DFT results

formula & space group & system & method & remark & result \\
\hline
α-cristobalite SiO2(101) with 2.4 OSiMe3 and 2.4 OH per nm² & - & O atom (in C7H6O; bonded to C, and to Si of the surface) of reacted benzaldehyde (turned into C8H9O (with CH3 from the slab, on Si)), coverage 0.61 per nm² & HSE06 ΔSCF on r²SCAN+rVV10 geometries & not checked against measurements; one of several forms of this termination; other products may be lower & core-level O 1s binding-energy shift (relative to O bonded to C in gaseous benzaldehyde) -0.89 eV \\
amorphous InGaZnO4 & - & O atom (neighbours Ga at 1.80 Å (which has 4 O), Ga at 1.92 Å (5 O), In at 2.05 Å (6 O); 3.41 Å from the defect) at an O vacancy (charge +2; the missing O was bonded to 2 Ga and 1 Zn; nearest metals Ga at 2.3 Å, Zn at 2.6 Å, Ga at 3.0 Å, Ga at 3.4 Å and Zn at 3.4 Å) & HSE06 ΔSCF on r²SCAN geometries & not checked against measurements; a learned potential made the glass; without the cell's charged background, about 0.2 eV higher per unit of positive charge & O 1s binding energy relative to the average for oxygen in the defect-free film -0.39 eV \\
orthorhombic Hf0.5Zr0.5O2 sandwiched between two TiN(111) electrodes & - & O atom (bonded to 2 Zr at 2.14 to 2.37 Å and 2 Hf at 2.14 to 2.15 Å; 3.3 Å from the defect's centre; 3.9 Å into the orthorhombic Hf0.5Zr0.5O2 from the electrode's outer plane that the polarization points away from) at N on O's site (1.4 Å outside the electrode's outer plane that the polarization points away from) in a stack & LAK ΔSCF on r²SCAN geometries & atoms' shifts narrowly missed their lab check; one small model of the interface; the stack's own moments are left out; the shift's zero is unsure by a few tenths of an eV & core-level O 1s binding-energy shift (relative to the mean line 3 to 5.5 Å from the metal in the orthorhombic Hf0.5Zr0.5O2 without the defect) 0.13 eV \\
bare Ge(100) slab with p(2×2) dimer buckling & - & O atom (bonded to H and C, and to Ge of the surface) of intact adsorbed iPrOH, at a coverage of 0.78/nm² & HSE06 ΔSCF on r²SCAN+rVV10 geometries & not checked against measurements & core-level O 1s binding-energy shift (relative to O bonded to H and C in gaseous iPrOH) -0.12 eV \\
In-Ga-Zn oxide (amorphous, 3:2:1 metal atomic ratio) & - & O atom (of a hydroxyl; neighbours Ga at 2.02 Å (which has 5 O), Zn at 2.19 Å (5 O), In at 2.34 Å (4 O); H at 0.973 Å; 0.97 Å from the defect) at interstitial H (charge -1; as a hydroxyl; nearest metals Zn at 2.6 Å, Ga at 2.6 Å, In at 2.8 Å, Ga at 2.9 Å and Zn at 3.3 Å) & HSE06 ΔSCF on r²SCAN geometries & a learned potential made the glass; metals trap two of the electrons, and in HSE06 such forms are almost never as stable as charge +1; includes a lasting rearrangement of the glass; without the cell's charged background, about 0.2 eV higher per unit of positive charge & O 1s binding energy relative to the average for oxygen in the defect-free film 1.00 eV \\
adsorbate-free Ru(0001) & - & O atom (bonded to C and Hf) of intact adsorbed Hf(OMe)4, at a coverage of 0.99/nm² & r²SCAN ΔSCF on r²SCAN+rVV10 geometries & not checked against measurements; the hole is probably overscreened in this small cell & core-level O 1s binding-energy shift (relative to O bonded to C and Hf in gaseous Hf(OMe)4, after adding the adsorbate-free surface's work function) -0.52 eV; final-state (screening) part of the O 1s shift (relative to O bonded to C and Hf in gaseous Hf(OMe)4, after adding the adsorbate-free surface's work function) -1.84 eV \\
α-Al2O3 & R-3c & interstitial Rh, charge +3, atom: O with 3 Al at 1.86 to 2.08 Å and 1 Rh at 1.95 Å, 1.9 Å from the defect & PBEsol ΔSCF on r²SCAN geometries & such values missed their lab check & O 1s core-level shift (CLS) referenced to the ideal bulk crystal 1.36 eV \\
m-hafnium dioxide & - & N_O–H_i, charge +2, on the O site with 3 Hf at 2.04 to 2.14 Å, atom: O with 1 N at 1.49 Å and 3 Hf at 2.21 to 2.26 Å, 1.5 Å from the defect & HSE06 ΔSCF on r²SCAN geometries & such values missed their lab check & O 1s core-level shift relative to the same site in the perfect crystal 2.99 eV; O 1s XPS chemical shift vs. the mean of all oxygen sites in the defect-free crystal 2.74 eV \\